{"formula": "BaSrHf2O6", "sg": "R3m", "xc": "PBEsol", "ρ [g/cc]": 7.973, "average nearest-neighbor distance [Å]": 2.219, "lattice parameter along the a axis [Å]": 5.844, "c-axis length [Å]": 14.32, "⟨dNN⟩ (Hf site, 6-fold coordination) [Å]": 2.067}